Simulation summary

[DFT (r2SCAN)] PtRh5Sc6 (Cmmm): volume-normalized absorption cross section of a small nanosphere in water (400–700 nm) = 24 μm²/μm³, volume-normalized absorption cross section of a small nanosphere in water (700–1350 nm) = 6.1 μm²/μm³
[DFT (r2SCAN)] RuMnAs (P-62m): volume-normalized absorption cross section of a small nanosphere in water (400–700 nm) = 9.9 μm²/μm³, volume-normalized absorption cross section of a small nanosphere in water (700–1350 nm) = 4.2 μm²/μm³
[DFT (r2SCAN)] Pd8SnGe2 (C2/m): volume-normalized absorption cross section of a small nanosphere in water (400–700 nm) = 21 μm²/μm³, volume-normalized absorption cross section of a small nanosphere in water (700–1350 nm) = 5.7 μm²/μm³
[DFT (r2SCAN)] Ta4AlSe8 (F-43m): volume-normalized absorption cross section of a small nanosphere in water (400–700 nm) = 7.9 μm²/μm³, volume-normalized absorption cross section of a small nanosphere in water (700–1350 nm) = 3.0 μm²/μm³